crystal & system & functional & remark & result \\
\hline
dissociative electron attachment to gas-phase SiFClBr yielding Br⁻ and SiFCl & - & ωB97M-V//ωB97X-D3(BJ) & not checked against measurements & thermodynamic threshold energy at 0 K -1.40 eV \\
clean (110) facet of W & tetraisopropoxohafnium adsorbed on a full inhibitor layer of butanethiol (bound by BuSH → C4H9* + S* + ½ H2; 2.7 per nm²), surface cell area 1.48 nm² & transition-state theory on r2SCAN+rVV10 & not checked against measurements; with estimated vibrations & Ea(molecular desorption, 250 °C) in the Arrhenius rate law 0.88 eV; lg(A/s⁻¹) for desorption of the undissociated molecule, T = 250 °C 19.9; log10 of the molecular desorption rate constant in s⁻¹ at 150 °C 9.3; log10 of the molecular desorption rate constant in s⁻¹ at 250 °C 11.4; log10 of the molecular desorption rate constant in s⁻¹ at 350 °C 12.7 \\
H-terminated Si₀.₅Ge₀.₅(100)-(2×1) surface with one H per dimer atom & etch step (*Si)2(*SiH)GeH + HCl(g) → (*Si)(*SiH)GeHCl + *SiH (HCl breaking the Ge-Si back bond), starting geometry around one Ge atom: Ge-H bond of 1.54 Å, Ge-Si bonds of 2.40, 2.41 and 2.44 Å, in a cell of 1.22 nm² & transition-state theory on r2SCAN+rVV10 & this method missed its lab check on barriers; a lower path may exist; one random arrangement of the alloy; other bonds change too & log10 of the pseudo-first-order rate constant in s⁻¹ per free site, from the gas at 1 Torr and 25 °C -25.0; log10 of the pseudo-first-order rate constant in s⁻¹ per free site, from the gas at 1 Torr and 250 °C -13.0; log10 of the pseudo-first-order rate constant in s⁻¹ per free site, from the gas at 1 Torr and 600 °C -6.6; log10 k_ads→TS (s⁻¹) at 25 °C, adsorbed state as reactant -18.7; log10 k_ads→TS (s⁻¹) at 250 °C, adsorbed state as reactant -5.6 \\
amorphous form of InGaZnO₄ & O atom (of a hydroxyl; neighbours Ga at 1.87 Å (which has 4 O), In at 2.21 Å (6 O); H at 0.991 Å; 0.99 Å from the defect) at interstitial H (charge +1; as a hydroxyl; nearest metals Ga at 2.4 Å, Ga at 2.5 Å, In at 2.5 Å, In at 2.6 Å and Zn at 3.3 Å), spectrum broadened by 1 eV, photon energies calibrated using the experimental ZnO peak & r2SCAN with a full core hole & not checked against measurements; a learned potential made the glass & O K-edge absorption cross section at the 1st of 2 peaks 1.17 Mb; absolute height of the 2nd of 2 peaks in the oxygen K-edge absorption spectrum 1.26 Mb \\